Computed values

Task: estimate the HSE06 + Boltzmann transport with a constant mean free path result for CrB-type scandium monosilicide in Cmcm, No. 63 (crystal structure from r2SCAN, cell edges c, a, b in order of increasing length) (remark: the same calculation in r2SCAN missed its lab check; so anisotropic that a polycrystal's value can lie far from the mean).
Answer: apparent carrier concentration from the magnitude of the mean Hall coefficient at 295 K 5.20 ×10²² cm⁻³ and 295 K Hall mobility per nm of MFP 0.809 cm²/(V s)

Task: estimate the LAK + Boltzmann transport with a constant mean free path result for Rh3 Se8 in R-3, No. 148 (r2SCAN-relaxed structure) (remark: the same calculation in r2SCAN missed its lab check; so anisotropic that a polycrystal's value can lie far from the mean).
Answer: apparent carrier concentration from the magnitude of the mean Hall coefficient at 295 K 0.402 ×10²² cm⁻³ and 295 K Hall mobility per nm of MFP 4.13 cm²/(V s)

Task: estimate the r2SCAN + Boltzmann transport with a constant mean free path result for In2 Li1 Rh1 in Fm-3m, No. 225 (r2SCAN-relaxed structure) (remark: this method missed its lab check).
Answer: apparent carrier concentration from the magnitude of the mean Hall coefficient at 295 K 8.01 ×10²² cm⁻³ and 295 K Hall mobility per nm of MFP 0.822 cm²/(V s)

Q: What does r2SCAN + Boltzmann transport with a constant mean free path give for WNiP in P-62m (r2SCAN structure) (remark: this method missed its lab check)?
A: The apparent carrier concentration from the magnitude of the mean Hall coefficient at 295 K is 1.29 ×10²² cm⁻³ and the 295 K Hall mobility per nm of MFP is 3.09 cm²/(V s).

Task: estimate the r2SCAN + SOC + Boltzmann transport with a constant mean free path result for LaIrSi in P213 (r2SCAN structure) (remark: the same calculation in r2SCAN missed its lab check).
Answer: apparent carrier concentration from the magnitude of the mean Hall coefficient at 295 K 0.746 ×10²² cm⁻³ and 295 K Hall mobility per nm of MFP 2.26 cm²/(V s)

Task: estimate the r2SCAN + Boltzmann transport with a constant mean free path result for oP10-chromium tetraboride (crystal structure from r2SCAN, cell edges c, a, b in order of increasing length) (remark: this method missed its lab check; the bands' parts of the mean Hall coefficient nearly cancel, so unequal scattering could change even its sign; so anisotropic that a polycrystal's value can lie far from the mean).
Answer: apparent carrier concentration from the magnitude of the mean Hall coefficient at 295 K 1.05 ×10²² cm⁻³ and 295 K Hall mobility per nm of MFP 1.29 cm²/(V s)

Task: estimate the r2SCAN + SOC + Boltzmann transport with a constant mean free path result for SrNi4Sn2 in I4/mcm (r2SCAN structure) (remark: the same calculation in r2SCAN missed its lab check).
Answer: apparent carrier concentration from the magnitude of the mean Hall coefficient at 295 K 8.77 ×10²² cm⁻³ and 295 K Hall mobility per nm of MFP 0.462 cm²/(V s)

Task: estimate the r2SCAN + Boltzmann transport with a constant mean free path result for Ge1 Lu1 Pd2 in Pnma, No. 62 (DFT structure at the r2SCAN level, a axis longest and c shortest) (remark: this method missed its lab check; the bands' parts of the mean Hall coefficient nearly cancel, so unequal scattering could change even its sign).
Answer: apparent carrier concentration from the magnitude of the mean Hall coefficient at 295 K 1.22 ×10²² cm⁻³ and 295 K Hall mobility per nm of MFP 1.59 cm²/(V s)

Q: What does PBEsol + Boltzmann transport with a constant mean free path give for NbS in P-6m2 (r2SCAN structure) (remark: the same calculation in r2SCAN missed its lab check)?
A: The apparent carrier concentration from the magnitude of the mean Hall coefficient at 295 K is 6.18 ×10²² cm⁻³ and the 295 K Hall mobility per nm of MFP is 1.25 cm²/(V s).

Task: estimate the LAK + Boltzmann transport with a constant mean free path result for Ga9 Pt2 Y3 in Immm, No. 71 (r²SCAN geometry, a < b < c setting) (remark: the same calculation in r2SCAN missed its lab check; so anisotropic that a polycrystal's value can lie far from the mean).
Answer: apparent carrier concentration from the magnitude of the mean Hall coefficient at 295 K 3.17 ×10²² cm⁻³ and 295 K Hall mobility per nm of MFP 0.958 cm²/(V s)

Task: estimate the PBEsol + Boltzmann transport with a constant mean free path result for Cu1 Si1 Ti1 in Pnma, No. 62 (r2SCAN-optimized geometry with lattice parameters b < a < c) (remark: the same calculation in r2SCAN missed its lab check).
Answer: apparent carrier concentration from the magnitude of the mean Hall coefficient at 295 K 2.14 ×10²² cm⁻³ and 295 K Hall mobility per nm of MFP 1.59 cm²/(V s)

Q: What does r2SCAN + Boltzmann transport with a constant mean free path give for LaPd2Al3 in P6/mmm (r2SCAN structure) (remark: this method missed its lab check; the bands' parts of the mean Hall coefficient nearly cancel, so unequal scattering could change even its sign)?
A: The apparent carrier concentration from the magnitude of the mean Hall coefficient at 295 K is 9.63 ×10²² cm⁻³ and the 295 K Hall mobility per nm of MFP is 0.546 cm²/(V s).

Task: estimate the r2SCAN + Boltzmann transport with a constant mean free path result for C1 Lu3 Tl1 in Pm-3m, No. 221 (r2SCAN-relaxed structure) (remark: this method missed its lab check; its Fermi surface is small, so slight doping could change this greatly).
Answer: apparent carrier concentration from the magnitude of the mean Hall coefficient at 295 K 0.0367 ×10²² cm⁻³ and 295 K Hall mobility per nm of MFP 8.19 cm²/(V s)

Q: What does LAK + Boltzmann transport with a constant mean free path give for Ge4 Na3 Pt4 in I-43m, No. 217 (r2SCAN-relaxed structure) (remark: the same calculation in r2SCAN missed its lab check)?
A: The apparent carrier concentration from the magnitude of the mean Hall coefficient at 295 K is 2.68 ×10²² cm⁻³ and the 295 K Hall mobility per nm of MFP is 0.931 cm²/(V s).

Q: What does HSE06 + Boltzmann transport with a constant mean free path give for shandite-type Rh3Tl2S2 (r2SCAN-relaxed structure) (remark: the same calculation in r2SCAN missed its lab check)?
A: The apparent carrier concentration from the magnitude of the mean Hall coefficient at 295 K is 1.25 ×10²² cm⁻³ and the 295 K Hall mobility per nm of MFP is 2.54 cm²/(V s).

Q: What does r2SCAN + SOC + Boltzmann transport with a constant mean free path give for In4 Rh2 Sc5 in Pbam, No. 55 (crystal structure from r2SCAN, cell edges c, a, b in order of increasing length) (remark: the same calculation in r2SCAN missed its lab check; so anisotropic that a polycrystal's value can lie far from the mean)?
A: The apparent carrier concentration from the magnitude of the mean Hall coefficient at 295 K is 4.52 ×10²² cm⁻³ and the 295 K Hall mobility per nm of MFP is 0.598 cm²/(V s).

Q: What does HSE06 + Boltzmann transport with a constant mean free path give for beta-tungsten monoboride in Cmcm, No. 63 (crystal structure from r2SCAN, cell edges c, a, b in order of increasing length) (remark: the same calculation in r2SCAN missed its lab check)?
A: The apparent carrier concentration from the magnitude of the mean Hall coefficient at 295 K is 9.00 ×10²² cm⁻³ and the 295 K Hall mobility per nm of MFP is 0.942 cm²/(V s).

Task: estimate the r2SCAN + Boltzmann transport with a constant mean free path result for Ge3 Ni1 Y1 in Cmmm, No. 65 (r2SCAN-relaxed structure, a < c < b) (remark: this method missed its lab check; the bands' parts of the mean Hall coefficient nearly cancel, so unequal scattering could change even its sign; so anisotropic that a polycrystal's value can lie far from the mean).
Answer: apparent carrier concentration from the magnitude of the mean Hall coefficient at 295 K 12.3 ×10²² cm⁻³ and 295 K Hall mobility per nm of MFP 0.239 cm²/(V s)

Task: estimate the r2SCAN + SOC + Boltzmann transport with a constant mean free path result for AgBiO3 in R-3 (r2SCAN structure) (remark: the same calculation in r2SCAN missed its lab check; its Fermi surface is small, so slight doping could change this greatly).
Answer: apparent carrier concentration from the magnitude of the mean Hall coefficient at 295 K 0.124 ×10²² cm⁻³ and 295 K Hall mobility per nm of MFP 2.65 cm²/(V s)

Task: estimate the r2SCAN + SOC + Boltzmann transport with a constant mean free path result for Li2AuSb in F-43m (r2SCAN structure) (remark: the same calculation in r2SCAN missed its lab check; the lattice has imaginary phonons at 295 K in one or more functionals).
Answer: apparent carrier concentration from the magnitude of the mean Hall coefficient at 295 K 0.0656 ×10²² cm⁻³ and 295 K Hall mobility per nm of MFP 7.49 cm²/(V s)

Q: What does r2SCAN + SOC + Boltzmann transport with a constant mean free path give for B4 Mg1 Os3 in Cmcm, No. 63 (r2SCAN-relaxed structure, a < c < b) (remark: the same calculation in r2SCAN missed its lab check; so anisotropic that a polycrystal's value can lie far from the mean)?
A: The apparent carrier concentration from the magnitude of the mean Hall coefficient at 295 K is 11.7 ×10²² cm⁻³ and the 295 K Hall mobility per nm of MFP is 0.300 cm²/(V s).

Q: What does r2SCAN + SOC + Boltzmann transport with a constant mean free path give for La1 Pb1 Pd1 in P-62m, No. 189 (r2SCAN-relaxed structure) (remark: the same calculation in r2SCAN missed its lab check; so anisotropic that a polycrystal's value can lie far from the mean)?
A: The apparent carrier concentration from the magnitude of the mean Hall coefficient at 295 K is 1.16 ×10²² cm⁻³ and the 295 K Hall mobility per nm of MFP is 1.34 cm²/(V s).

Task: estimate the LAK + Boltzmann transport with a constant mean free path result for Pd5 Si1 Sn1 in P4/mmm, No. 123 (r2SCAN-relaxed structure) (remark: the same calculation in r2SCAN missed its lab check).
Answer: apparent carrier concentration from the magnitude of the mean Hall coefficient at 295 K 1.64 ×10²² cm⁻³ and 295 K Hall mobility per nm of MFP 1.44 cm²/(V s)

Q: What does HSE06 + Boltzmann transport with a constant mean free path give for Pt5 Sb1 Si1 in P4/mmm, No. 123 (r2SCAN-relaxed structure) (remark: the same calculation in r2SCAN missed its lab check)?
A: The apparent carrier concentration from the magnitude of the mean Hall coefficient at 295 K is 1.72 ×10²² cm⁻³ and the 295 K Hall mobility per nm of MFP is 2.17 cm²/(V s).

Task: estimate the LAK + Boltzmann transport with a constant mean free path result for Ru3Sn7 in Im-3m (r2SCAN structure) (remark: the same calculation in r2SCAN missed its lab check).
Answer: apparent carrier concentration from the magnitude of the mean Hall coefficient at 295 K 0.825 ×10²² cm⁻³ and 295 K Hall mobility per nm of MFP 2.93 cm²/(V s)

Q: What does PBEsol + Boltzmann transport with a constant mean free path give for Tl2PdSe2 in Pbam (r2SCAN structure, axes c < a < b) (remark: the same calculation in r2SCAN missed its lab check; without dispersion, so weakly bound layers or chains may lie too far apart; it has a gap, or nearly one, in some functional, so may be no metal; so anisotropic that a polycrystal's value can lie far from the mean)?
A: The apparent carrier concentration from the magnitude of the mean Hall coefficient at 295 K is 0.0699 ×10²² cm⁻³ and the 295 K Hall mobility per nm of MFP is 6.92 cm²/(V s).

Task: estimate the r2SCAN + Boltzmann transport with a constant mean free path result for Li1 Mg1 Pd1 Sb1 in F-43m, No. 216 (r2SCAN-relaxed structure) (remark: this method missed its lab check; the lattice has imaginary phonons at 295 K in one or more functionals; the bands' parts of the mean Hall coefficient nearly cancel, so unequal scattering could change even its sign).
Answer: apparent carrier concentration from the magnitude of the mean Hall coefficient at 295 K 0.804 ×10²² cm⁻³ and 295 K Hall mobility per nm of MFP 1.24 cm²/(V s)

Task: estimate the r2SCAN + Boltzmann transport with a constant mean free path result for Ge3 Rh5 in Pbam, No. 55 (crystal structure from r2SCAN, cell edges c, a, b in order of increasing length) (remark: this method missed its lab check; the bands' parts of the mean Hall coefficient nearly cancel, so unequal scattering could change even its sign).
Answer: apparent carrier concentration from the magnitude of the mean Hall coefficient at 295 K 5.79 ×10²² cm⁻³ and 295 K Hall mobility per nm of MFP 0.542 cm²/(V s)

Q: What does r2SCAN + Boltzmann transport with a constant mean free path give for Au7 Cs4 Sn2 in R-3m, No. 166 (r2SCAN-relaxed structure) (remark: this method missed its lab check)?
A: The apparent carrier concentration from the magnitude of the mean Hall coefficient at 295 K is 0.539 ×10²² cm⁻³ and the 295 K Hall mobility per nm of MFP is 2.31 cm²/(V s).

Q: What does HSE06 + Boltzmann transport with a constant mean free path give for Ti2PbC MAX phase (r2SCAN-relaxed structure) (remark: the same calculation in r2SCAN missed its lab check; so anisotropic that a polycrystal's value can lie far from the mean)?
A: The apparent carrier concentration from the magnitude of the mean Hall coefficient at 295 K is 2.67 ×10²² cm⁻³ and the 295 K Hall mobility per nm of MFP is 1.85 cm²/(V s).

Q: What does r2SCAN + Boltzmann transport with a constant mean free path give for MgNi3B2 in P6422 (r2SCAN structure) (remark: this method missed its lab check; so anisotropic that a polycrystal's value can lie far from the mean)?
A: The apparent carrier concentration from the magnitude of the mean Hall coefficient at 295 K is 0.506 ×10²² cm⁻³ and the 295 K Hall mobility per nm of MFP is 2.96 cm²/(V s).

Task: estimate the r2SCAN + Boltzmann transport with a constant mean free path result for Ge1 Ta3 in I-4, No. 82 (r2SCAN-relaxed structure) (remark: this method missed its lab check).
Answer: apparent carrier concentration from the magnitude of the mean Hall coefficient at 295 K 0.715 ×10²² cm⁻³ and 295 K Hall mobility per nm of MFP 2.61 cm²/(V s)